Calculated properties

hexagonal Fe3Sn, Cr_Fe defect, 1 in 18 / DFT-HSE06 (remark: doubtful: the cells may differ in a second way, such as a distortion that only some of them made, so their differences needn't come from the stated change) / energy of substitution 0.34 eV
TiCu2Al [Fm-3m], Ge substituting for Ti, 1 in 8 / SG4 / energy of substitution 1.28 eV
LaCN2F [Cmcm, orthorhombic], Lu_La defect, 1 in 6 / DFT-r2SCAN / energy of substitution 0.78 eV
wurtzite-stannite copper zinc tin sulfide, I_S defect (site 3 of 3), 1 in 16 / MACE-MPA-0 (machine-learned potential) / energy of substitution 0.75 eV
PdSn4 [C2/m, monoclinic], Au_Pd defect, 1 in 6 / DFT-r2SCAN (remark: doubtful: it includes the strain energy of another functional's geometry) / energy of substitution 0.82 eV
Sc5PtAu4 [P4/mmm, tetragonal], Ti_Sc defect (site 2 of 3), 1 in 20 / DFT-PBEsol / energy of substitution 1.05 eV
MgHg2Te3 [P3m1, trigonal], P_Te defect (site 3 of 6), 1 in 18 / DFT-r2SCAN / energy of substitution 1.32 eV
Ta2SnO6 [C2/c, monoclinic], Fe_Ta defect, 1 in 8 / DFT-r2SCAN / energy of substitution 7.69 eV
enargite-type copper selenophosphate, Ga_Cu defect (site 1 of 2), 1 in 12 / DFT-r2SCAN / energy of substitution 0.70 eV
LaRhP [I41md], Ba substituting for La, 1 in 10 / r2SCAN+SOC (remark: doubtful: it includes the strain energy of another functional's geometry) / energy of substitution 1.59 eV
TlBiSSe [R3m], Pt substituting for Tl, 1 in 7 / PET-OMAD-S (machine-learned potential) / energy of substitution 1.61 eV
In2BP3 [I-4m2], Fe substituting for In, 1 in 10 / DFT-HSE06 (remark: doubtful: it includes the strain energy of another functional's geometry) / energy of substitution 0.56 eV
Li2Sn2Se3 [P-1, triclinic], Mg_Li defect, 1 in 10 / DFT-PBEsol / energy of substitution 0.54 eV
TaN [P-62m], Ir substituting for Ta (6-fold site), 1 in 18 / SevenNet-l3i5 (machine-learned potential) / energy of substitution 5.03 eV
MgAl2Se4 [P-42m, tetragonal], Ga_Al defect, 1 in 8 / PET-MAD-S 1.6+D3(BJ) (machine-learned potential) / energy of substitution 0.78 eV
tritin tetraoxide [P2_1/c, monoclinic], Te_Sn defect (3-fold site), 1 in 12 / DFT-HSE06 (remark: doubtful: it includes the strain energy of another functional's geometry) / energy of substitution 2.97 eV
ThPt4Ge12 [Im-3, cubic], Au_Pt defect, 1 in 8 / DFT-r2SCAN / energy of substitution 1.11 eV
ε-Ti2N [P42/mnm], Nb substituting for Ti, 1 in 16 / DFT-PBEsol / energy of substitution 0.66 eV
Ag2FeSnS4 [Fmm2, orthorhombic], Ge_Sn defect, 1 in 4 / MS1 (remark: doubtful: it includes the strain energy of another functional's geometry) / energy of substitution 0.10 eV
In3S4 [I41/amd], Bi substituting for In (4-fold site), 1 in 12 / DFT-r2SCAN / energy of substitution 1.14 eV
Mg2CdZnSe4 [P3m1, trigonal], Sb_Cd defect, 1 in 4 / SevenNet-0 (machine-learned potential) / energy of substitution 1.29 eV
ruthenium metal, Gd_Ru defect, 1 in 36 / DFT-PBEsol / energy of substitution 1.76 eV
Y4Pd3Cu [Pmm2], La substituting for Y (next to 7 Pd), 1 in 16 / DFT-HSE06 / energy of substitution 0.24 eV
La2Pt3InGa4 [C222, orthorhombic], Sn_Ga defect (site 1 of 3), 1 in 12 / PET-OMAD-S (machine-learned potential) / energy of substitution 0.15 eV